{"compound": "clean Si(111)-2×2 with adatoms", "system": "band of the antisymmetric deformation of SnH3 bonded to Si (2 modes per cell) at the reacting site after the step SnH4(g) → SnH3* + H* (at an adatom and the nearest rest atom (bare Si and bare Si)), cell covering 1.5 square nanometres", "method": "PBEsol", "remark": "the product may have lower forms", "intensity-weighted centroid of the harmonic frequencies [1/cm]": 682}
{"compound": "α-cristobalite SiO2(101) with 4.9 Si-CH3 per nm²", "system": "band of the antisymmetric deformation of CH3 bonded to Si (16 modes per cell), 1.6 nm² cell", "method": "PBEsol", "remark": "such values missed their lab check in r2SCAN+rVV10", "intensity-weighted centroid of the harmonic frequencies [1/cm]": 1366}